Computed values

B on Ga's site next to P on N's site in wurtzite GaN (P63mc) (charge 0, Cs symmetry, local vibrational mode: the 3rd highest of 7, mostly of atoms other than the defect's B, in a phonon gap) was studied in DFT (r2SCAN), where its share of the mode's kinetic energy (on the defect's B) equals 0.05.

Si incorporated on the Hf sublattice neighboring the O self-interstitial in ferroelectric orthorhombic HfO2 (charge -2, at a 3-fold site of O, C1 symmetry, local vibrational mode: the 2nd highest of 3 found about its light atoms, mostly of atoms other than the defect's Si and O) was studied in DFT (r2SCAN) (remark: may lie within the host's longitudinal optical band), where its share of the mode's kinetic energy (on a nearby O) equals 0.36, its share of the mode's kinetic energy (on an O 2.44 Å from the defect's O) equals 0.31, its share of the mode's kinetic energy (on an O 1.68 Å from the defect's Si) equals 0.06, its share of the mode's kinetic energy (on the defect's Si) equals 0.04 and its share of the mode's kinetic energy (on the defect's O) equals 0.03.